GGA-PBEsol predicts that Sr₂STe [P4/nmm] (remark: doubtful: two programs disagree under PBEsol) has a birefringence (n_e − n_o) of -0.033.
PET-OMat-S (machine-learned potential) predicts that AgInGeTe4 [I-4] has a Hill-averaged shear modulus G_H of 10.39 GPa, an aggregate Young's modulus Y (VRH) of 26.74 GPa, a single-crystal elastic constant C11 of 31.26 GPa, a single-crystal elastic constant C12 of 11.89 GPa, a single-crystal elastic constant C13 of 18.55 GPa and a single-crystal elastic constant C33 of 29.02 GPa.
GGA-PBEsol gives La₅AgS₈ [F-43m] a formation energy from the elements of -1.84 eV atom⁻¹.
DFT-LDA gives TiMoSi [Ima2] a formation energy from the elements of -0.60 eV atom⁻¹.
r²SCAN predicts that Ta2V2CN [P3m1] has a mean atomic volume of 12.2 Å³ per atom.
HISS+SOC predicts that SrAg₂S₂ [P-3m1] has a calculated smallest direct gap of 2.320 eV, a m_h* (harmonic average over directions) of 0.533 m_0, a Hill-averaged shear modulus G_H of 28.68 GPa, an aggregate Young's modulus Y (VRH) of 74.19 GPa, a single-crystal elastic constant C11 of 101.4 GPa and a single-crystal elastic constant C12 of 40.47 GPa.
HSE12 predicts that KRhSe₂ [R3m] (under biaxial strain of -1.5% in the (0001) plane) has a lowest ω_opt(Γ) (< 0 if imaginary) of 99.42 cm-1.
optB88-vdW gives lanthanum dibromide (LaBr₂) [R3m] (under biaxial strain of +2.4% in the (0001) plane) a mean Fermi speed of 0.912 10⁵ m/s, a strain energy per atom of 6.032 meV per atom and an average in-plane stress (σ_xx + σ_yy)/2 (tensile > 0) of 1.193 GPa.
AM05 predicts that CoPdCu₂N [P4/mmm] (under biaxial strain of -4.5% in the (001) plane) has a calculated electronic band gap of 0.00 eV.
r²SCAN predicts that TaIr [P4/mmm] (+1.5% uniaxial strain along [100]) has a DOS within ~0.2 eV of E_F of 0.711 states/eV per atom, a mean Fermi speed of 6.453 10⁵ m/s, a strain energy per atom of 4.158 meV per atom and an axial stress under uniaxial loading (tensile positive) of 5.317 GPa.
r²SCAN predicts that TaW₂N₃ [P31m] has a formation energy from the elements of -0.35 eV atom⁻¹.
DFT-LDA predicts that RbKCaH₄ [I4mm] ([001], [100] shear strain component = +1.8%) has a calculated electronic band gap of 2.91 eV.
PET-OMAD-S (machine-learned potential) gives InGaPSb [Cm] a formation energy from the elements of -0.16 eV atom⁻¹.
vdW-DF-cx gives CoTiNi2N [P4/mmm] (remark: doubtful: it includes the strain energy of another functional's geometry) a formation energy from the elements of -0.26 eV atom⁻¹.
r²SCAN gives Y₂Zr₂GeSi [P4mm] an e-ph resistivity at 300 K (I ∥ ab) of 52.08 micro-ohm cm, a phonon-limited resistivity along the c axis at 300 K of 151.5 micro-ohm cm, an electron-phonon mass enhancement parameter λ of 0.470 and a 300 K electron mean free path of 3.428 nm.
PET-OMAD-S (machine-learned potential) predicts that LaNi₂Al₃ [P6/mmm] has a B_0 of 99 GPa.